CoZnGa (Pmmm) was studied in r2SCAN, where its V/N equals 14.7 Å^3/atom.
rock-salt lithium bromide was studied in r2SCAN+rVV10, where its formation energy per atom equals -1.74 eV per atom. In the lab, it shows a formation enthalpy of -348.9 kJ/mol (298 K).
The (221) surface plane of Ta2CrB2 (P4/mbm, no. 127) (no spin) was studied in PBEsol, where its surface energy equals 4.02 J/m^2.
Within r2SCAN+rVV10, BaAg2Se2 (C2/m) is found to have a formation energy per atom of -1.03 eV per atom.